First-principles data

* Zr5Ru4Ni in P4/mmm, (110) slab, 9.1 Å thick film: HISS (remark: doubtful: it includes the strain energy of another functional's geometry) surface energy 2.30 J/m2